With LC-ωPBE, we obtain for an O vacancy near the interface of SiO2 on the polar faces of 4H-SiC (3.5 Å into the amorphous SiO2 from interface 1, the Si face, (0001), of 4H-SiC against SiO2, total charge 0, reaction: Si-Si + a free H atom → Si• + H-Si, or a bridge of H) (remark: one path at one site in one model; the products have a lower arrangement; not checked against measurements) a final-state energy vs. neutral site plus a gas-phase H atom of -1.72 eV. With LC-ωPBE, we obtain for an O vacancy close to the SiO2/Al0.25Ga0.75N interface for the two polar orientations of Al0.25Ga0.75N (5.9 Å into the amorphous SiO2 from interface 1, the metal face, (0001), of Al0.25Ga0.75N against SiO2, total charge 0, reaction: among the atoms of Si-Si + a free H atom, a step that forms Si-H) (remark: one path at one site in one model; not checked against measurements) a final-state energy vs. neutral site plus a gas-phase H atom of -3.23 eV.